{"formula": "V_Si defect in the near-interface region of SiO2-on-Si0.75Ge0.25(001) with Si0.75Ge0.25 pseudomorphically strained to Si", "case": "z = 3.5 Å into Si0.75Ge0.25, with z = 0 at interface 1", "xc": "r2SCAN meta-GGA", "remark": "one site in one model; one charge is only metastable; the defect moves or rebonds away from this site; a nearby site is lower; a lower state of another sort isn't counted; includes a wider rearrangement of the stack; the same calculation in HSE06 missed its lab check", "trap energy E_T − E_V for the +2/0 transition, with respect to the Si0.75Ge0.25 valence band [eV]": -0.28}